Calculated properties

We ran r2SCAN+rVV10 on the Sc_Ta defect (next to 3 Au, 1 Ta and 12 V) in Ta3V8Au (#156) (11.1% Sc-doped) and found that its N(E) within ~0.4 eV of EF is 0.931 states/eV per atom. We ran BEEF-vdW on the LaZnPO (100) surface (#129) (8.0 Å thin film) and found that its CBM depth below vacuum is 2.81 eV. When the YPdAuAg (100) surface (#119) (8.3 Å thin film) is calculated with r2SCAN+SOC (remark: doubtful: it includes the strain energy of another functional's geometry), the specific surface energy is 1.19 J/m². When Ag substituting for Zr in ZrO2 (P42/nmc) (12.5% Ag) is calculated with SCAN+rVV10, the total spin moment per cell is 0.999 Bohr magnetons and the max. atomic spin moment ms is 0.296 Bohr magnetons. We ran PBEsol on the (010) surface of Pb4SSe3 (C2/m) (10.7 Å film) and found that its CBM depth below vacuum is 4.34 eV. We ran PET-OMAD-S (machine-learned potential) on Hg2ZnCd7S4Se6 (Cm) and found that its bulk modulus is 55 GPa. When Hf7PdN8 (#8) (two solute atoms near each other) is calculated with PBEsol, the shortest Pd–Pd distance is 2.697 Å. We ran HSE06 on the Ba2MgAs2 (100) surface (#36) (9.1 Å thin film) and found that its CBM depth below vacuum is 2.49 eV. We ran OFR2 on a neutral Sn vacancy in Nb2Sn (I4/mmm) (27-atom cell) and found that its N(E) within ~0.4 eV of EF is 0.724 states/eV per atom. We ran rev-vdW-DF2 on HfZrW4O16 (C2/m) (remark: doubtful: the cell and its end members may not have kept one structure) and found that its E_mix (ref. ZrW2O8 and HfW2O8, both C2/m) is 0.086 meV per atom. When the (11-20) surface of TaCrAlC (P-6m2) (4.5 Å film) is calculated with PBEsol+DMFT, the largest screened d-shell local moment in the paramagnetic phase is 0.507 Bohr magnetons, the maximum instantaneous local moment of a d shell is 1.973 Bohr magnetons and the quasiparticle mass enhancement is 1.237. When the Pb_Ba defect (6-fold site) in Ba3MoO6 (#12) (substituted fraction x = 1/12) is calculated with r2SCAN, the ΔE_sub is 3.56 eV. When the (010) surface of SrAu2SiSe4 (I222) (19.3 Å film) is calculated with HSE06, the computed electronic band gap is 2.05 eV. We ran PBEsol+D3(BJ) on Ga4AlPSb4 (Imm2) and found that its computed energy separation between the highest filled and lowest empty states is 0.084 eV. When NaCl-type InSe is calculated with PBEsol, the N(E) within ~0.2 eV of EF is 0.485 states/eV per atom and the average vF is 8.741 10⁵ m/s. When Mo8Co3Ir5 (#42) is calculated with r2SCAN, the V/N is 14.1 Å3/atom. We ran BEEF-vdW on BaMoF6 (#148) and found that its total magnetic moment per atom is 0.25 μB per atom. We ran MACE-MPA-0 (machine-learned potential) on the neutral V_Cu defect in Ba2CuN2 (#139) (pure-element reservoirs, 25-atom supercell) and found that its formation energy E_f is 2.22 eV. When the HoPO4 (110) surface (#141) (4.9 Å thin film) is calculated with HISS, the max. atomic spin moment ms is 3.946 Bohr magnetons. We ran HSE06 on the Cs2NaFeH6 (11-20) surface (#164) (6.2 Å thin film) (remark: doubtful: it includes the strain energy of another functional's geometry) and found that its specific surface energy is -0.02 J/m². We ran LDA on the Mg3PdIn (100) surface (#12) (10.2 Å thin film) (remark: doubtful: it includes the strain energy of another functional's geometry) and found that its specific surface energy is 0.89 J/m². We ran PBEsol on VPd5Au2 (#139) and found that its cell parameter a is 3.935 Å, its c is 15.40 Å, its ρ is 13.61 g/cm3, its average nearest-neighbor distance is 2.693 Å and its shortest interatomic distance is 2.663 Å. When ordered SiSe0.5S0.5 (#1) is calculated with PET-OMAD-S (machine-learned potential) (remark: doubtful: it includes the strain energy of another functional's geometry), the E_mix (ref. SiSe and SiS, both Cmc21) is 0.773 meV per atom. We ran r2SCAN on a thin film exposing the (100) face of La3GeN (thickness: approx. 10 Å, indexing: ordered cell) and found that its N(E) within ~0.2 eV of EF is 0.779 states/eV per atom.